First-principles data

Within PBEsol, a single Ge adatom on the Zr(0001) surface is found to have a shortest adatom–Zr bond length at the global-minimum site of 2.63 Å, a perpendicular height over the clean surface's highest atom, in the most favorable site of 1.61 Å and an absolute Hirshfeld spin moment of the adatom at its most stable site of 0.00 μ_B.